DFT results

SrEu2PdO5 (space group P4/mbm) by r²SCAN → net spin moment 1.33 μB/atom